Calculated properties

[r2SCAN meta-GGA] Pd(PO4)(OH) (P-1): EFG tensor eigenvalue V_zz for H = 2.95 ×10²¹ V/m², η of the EFG at H = 0.16, modulus of the hydrogen nuclear quadrupole coupling e²Qq/h = 0.204 MHz, max. NQR freq. (H) = 0.161 MHz, EFG tensor eigenvalue V_zz for P = 1.65 ×10²¹ V/m², η of the EFG at P = 0.41
[r2SCAN+U] Cu₂Fe₃Nb(PO₄)₆ (P1, triclinic): B/G = 2.65, longitudinal elastic wave velocity (v_l) = 7.12 km/s, speed of sound (transverse waves) = 3.57 km/s, average sound velocity = 4.00 km/s, Debye temperature = 517 K, minimum lattice contribution to the thermal conductivity = 1.5 W/mK